Compound & Symmetry & System & Method & Binding energy (positive if they attract) (F_N(+2) + Sn_Ga(+1) → F_N–Sn_Ga(+3)) [eV] & Binding energy (positive if they attract) (F_N(0) + Sn_Ga(+1) → F_N–Sn_Ga(+1)) [eV] \\
\hline
wurtzite GaN & P63mc & F on N's site next to Sn on Ga's site & r²SCAN & -1.34 & 1.48 \\